rev-vdW-DF2 run on the reaction Ni(tmeda)(CH3)Cl* + H* → Ni(tmeda)Cl* + CH4* on Al-terminated NiAl(100), tmeda: tetramethylethylenediamine finished: breaking Ni-C bond distance at the TS = 3.13 Å, forming C-H bond distance at the TS = 1.46 Å, magnitude of the TS imaginary frequency with the slab atoms held fixed = 1299 cm⁻¹, Bader charge on the adsorbate in the transition state (net) = -2.50 e, zero-point energy correction to the forward activation energy = 0.00 eV